Computed values

- trigonal Zn<sub>2</sub>P<sub>2</sub>Se<sub>6</sub> (space group P-31c): r2SCAN+rVV10 (remark: or more) hole mass in the heaviest direction 50 mₑ
- trigonal Pb<sub>4</sub>Se<sub>3</sub>Cl<sub>2</sub> (space group P-3m1): r2SCAN+rVV10 hole mass in the heaviest direction 5.00 mₑ, holes' distance to the next band at their edge 0.68 eV, electrons' least distance to the next band, among the states near their edge 0.67 eV, holes' least distance to the next band, among the states near their edge 0.46 eV, distance from the electrons' edge to the other spin's 0.00 eV, distance from the holes' edge to the other spin's 0.00 eV
- triclinic NaZn<sub>3</sub>GaO<sub>5</sub> (space group P1): r2SCAN meta-GGA hole mass in the heaviest direction 3.91 mₑ, holes' distance to the next band at their edge 0.03 eV, electrons' least distance to the next band, among the states near their edge 5.00 eV, holes' least distance to the next band, among the states near their edge 0.01 eV
- hexagonal NaCdP (space group P6<sub>3</sub>/mmc): r2SCAN+rVV10 hole mass in the heaviest direction 2.86 mₑ, holes' distance to the next band at their edge 0.00 eV, electrons' least distance to the next band, among the states near their edge 0.23 eV, holes' least distance to the next band, among the states near their edge 0.00 eV, mean mass of the heavier carrier 0.40 mₑ, contrast between the electrons' and the holes' directions 2.8
- tetragonal TlSeH (space group P4/nmm): r2SCAN meta-GGA hole mass in the heaviest direction 2.73 mₑ, holes' distance to the next band at their edge 0.00 eV, electrons' least distance to the next band, among the states near their edge 0.41 eV, holes' least distance to the next band, among the states near their edge 0.00 eV, distance from the electrons' edge to the other spin's 0.00 eV, distance from the holes' edge to the other spin's 0.00 eV
- tetragonal Ac<sub>2</sub>Th<sub>2</sub>O<sub>6</sub>Te (space group I4/mmm): r2SCAN meta-GGA (remark: or more) hole mass in the heaviest direction 50 mₑ
- rhombohedral TlVO<sub>3</sub> (space group R-3): r2SCAN+rVV10 hole mass in the heaviest direction 1.54 mₑ, holes' distance to the next band at their edge 1.79 eV, electrons' least distance to the next band, among the states near their edge 0.13 eV, holes' least distance to the next band, among the states near their edge 1.68 eV, distance from the electrons' edge to the other spin's 0.00 eV, distance from the holes' edge to the other spin's 0.00 eV
- tetragonal SrS<sub>2</sub> (space group I4/mcm): r2SCAN meta-GGA hole mass in the heaviest direction 2.45 mₑ, holes' distance to the next band at their edge 1.20 eV, electrons' least distance to the next band, among the states near their edge 0.53 eV, holes' least distance to the next band, among the states near their edge 1.09 eV, distance from the electrons' edge to the other spin's 0.00 eV, distance from the holes' edge to the other spin's 0.00 eV